Computed values

rev-vdW-DF2 predicts that Cu$_{2}$SnTe$_{3}$ (P2$_{1}$/m) has a calculated bandgap energy of 0.0 eV. HSE predicts that PbTi$_{2}$SnO$_{6}$ (Fm$\bar{3}$m) has a calculated bandgap energy of 2.3 eV. HISS gives Ni$_{8}$As$_{2}$P (C2/m) (+1.6% biaxial strain parallel to (001), zero out-of-plane strain) a calculated bandgap energy of 0.0 eV. r²SCAN+D3(BJ) predicts that YClAt$_{2}$ (R3m) has a calculated bandgap energy of 2.1 eV.